| compound | space group | method | stiffness matrix element C33 [GPa] | stiffness matrix element C44 [GPa] | Poisson's ratio from the Hill-averaged bulk and shear moduli | polycrystalline P-wave velocity [km s⁻¹] | polycrystalline shear wave velocity [km s⁻¹] | Debye temperature from elastic constants [K] | lab value |
|---|---|---|---|---|---|---|---|---|---|
| CGSe | P42/m | GGA-PBEsol | 46.26 | 0.88 | 0.326 | 1.861 | 0.945 | 106.3 | CuGaSe2 (chalcopyrite, I-42d): Debye temperature 280 K |
| Li2TiF6 | P-31m | GGA-PBEsol | 128.7 | 42.75 | 0.237 | 5.974 | 3.509 | 534.4 | - |
| Ta3Ru2In3 intermetallic | P-62m | GGA-PBEsol | 315.8 | 86.20 | 0.306 | 4.745 | 2.507 | 319.4 | - |
| AgBiF4 | P4/mmm | PBEsol+D4 | 107.1 | 16.38 | 0.362 | 3.983 | 1.850 | 252.6 | - |